First-principles data

LDA gives the polar Pca2₁ phase of HfO2 with 12.5 cat.% La and 6.25 cat.% Mo (stress-free, one quasi-random Hf26La4Mo2O64 cell, single domain, axis 1 the long one and 3 along the polarization as counted from fluorite) (remark: not checked against measurements) an effective piezoelectric coefficient d33,f of a clamped film along c of -5.29 pm/V. r2SCAN predicts that a Ga atom (bonded to 5 O; 3.07 Å from the defect) at an O vacancy holding two H (charge +2; as one H on metal and a hydroxyl; the missing O was bonded to 4 Zn; nearest metals Zn at 1.8 Å, Zn at 1.9 Å, Zn at 2.1 Å, Zn at 2.4 Å and Zn at 3.4 Å) in amorphous Ga-Zn oxide (Ga:Zn = 1:2) (remark: not checked against measurements; a learned potential made the glass; without the cell's charged background, about 0.2 eV higher per unit of positive charge; with the core hole its sign may differ) has a Ga 1s BE shift (initial state only) vs. mean Ga BE of the defect-free film of 0.06 eV and an initial-state Ga 1s core-level binding energy shift relative to the same atom in the defect-free structure of -0.12 eV.